DFT results

Compound	Case	Theory	Highest normal-mode frequency (harmonic) [cm^-1]
aqueous [In(C2H6O7P2)(OH)(H2O)3]	octahedral, singlet, ligand bound by 2 phosphoryl O, protonated at alcohol O and phosphoryl O ×2; ligand, in any protonation state: 1-hydroxyethane-1,1-diphosphonate	B3LYP-D4/C-PCM with no outer waters	3804
SbF2(OH)3²⁻ (aq)	roughly square pyramidal, singlet	B3LYP-D4/C-PCM with no outer waters	3774
triply charged cation [Fe(C2H3N)(H2O)5]³⁺ in water	octahedral, sextet, ligand bound by 1 N; ligand, in any protonation state: acetonitrile	B3LYP-D4/C-PCM with no outer waters	3790
[In(HO2)(OH)(H2O)4]⁺(aq)	octahedral, singlet, ligand bound by 1 O, protonated at O; ligand, in any protonation state: peroxide	B3LYP-D4/C-PCM with no outer waters	3812
CrCl2(OH)3(H2O)²⁻ (aq)	octahedral, quartet	B3LYP-D4/C-PCM with no outer waters	3793
uncharged aqueous species [Al(C4H3O6)(H2O)3]	octahedral, singlet, ligand bound by 1 alcohol O and 2 carboxyl O, protonated at alcohol O; ligand, in any protonation state: L-tartrate	B3LYP-D4/C-PCM with no outer waters	3814
aqueous [VO(C6H5O2)(OH)(H2O)2]⁺	distorted octahedral, singlet, ligand bound by 1 phenolic O and 1 phenolic OH, protonated at coordinated phenolic O; ligand, in any protonation state: catecholate	B3LYP-D4/C-PCM with no outer waters	3802
Ru(NH3)5(H2O)²⁺ (aq)	octahedral, singlet	B3LYP-D4/C-PCM with no outer waters	3815